DFT results

DFT-PBEsol predicts that In4GaTe3Se2(010) (R3m) (thickness t = 6.3 Å) has a density of states within about 0.2 eV of the Fermi level of 0.221 states/eV per atom.